Calculated properties

r2SCAN run on BaPO3 (space group Fm-3m) finished: mh* (harmonic average over directions) = 0.801 m_0
PBEsol run on barium molybdate(VI) (space group P2_1/m) (remark: doubtful) finished: mh* (harmonic average over directions) = 3.147 m_0
LDA run on Mg2CdZn3Te6 (space group P3m1) finished: mh* (harmonic average over directions) = 0.293 m_0
PBEsol run on Li4Sr3Sn2N6 (space group C2/m) (remark: doubtful) finished: mh* (harmonic average over directions) = 0.610 m_0
r2SCAN-L run on SnPtO4 (space group I4_1md) finished: mh* (harmonic average over directions) = 2.173 m_0
PBEsol run on Ba3HfZrTiO9 (space group P3m1) (remark: doubtful) finished: mh* (harmonic average over directions) = 1.212 m_0
r2SCAN run on RbCdYBr6 (space group P312) (remark: doubtful: two programs disagree under PBEsol) finished: mh* (harmonic average over directions) = 3.167 m_0
LDA+U run on CsNaZnS2 (space group I-4m2) finished: mh* (harmonic average over directions) = 0.740 m_0, polycrystalline shear modulus in the Voigt-Reuss-Hill approximation = 18.14 GPa, VRH Young's modulus = 45.97 GPa, elastic tensor component C11 = 64.06 GPa, elastic tensor component C12 = 25.62 GPa
r2SCAN run on CaSc2TiO6 (space group R-3) (remark: doubtful) finished: mh* (harmonic average over directions) = 1.187 m_0
r2SCAN run on MgLa2ZrO6 (space group C2/m) (remark: doubtful) finished: mh* (harmonic average over directions) = 2.034 m_0
HSE06 run on K2GaF5 (space group P4/mmm) (remark: doubtful) finished: mh* (harmonic average over directions) = 4.399 m_0
HSE06 run on BaSrCa2Zn2Te6 (space group Amm2) finished: mh* (harmonic average over directions) = 0.390 m_0, largest normal-mode wavenumber at the simulation cell's Brillouin-zone center = 199.2 cm⁻¹, excess enthalpy over a mechanical mixture of Cmcm BaCaZnTe3 and Cmcm SrCaZnTe3 = 2.221 meV atom⁻¹
r2SCAN+SOC run on CsBiIn2Br6 (space group R3) finished: mh* (harmonic average over directions) = 0.840 m_0
LDA run on Ba4PTe2I (space group I4/mmm) finished: mh* (harmonic average over directions) = 0.499 m_0
LDA run on NaK2Br3 (space group I4/mmm) finished: mh* (harmonic average over directions) = 1.137 m_0, polycrystalline shear modulus in the Voigt-Reuss-Hill approximation = 11.00 GPa, VRH Young's modulus = 28.56 GPa, elastic tensor component C11 = 37.66 GPa, elastic tensor component C12 = 26.63 GPa
r2SCAN run on Mg2ZnN2 (space group C2/m) (remark: doubtful) finished: mh* (harmonic average over directions) = 1.592 m_0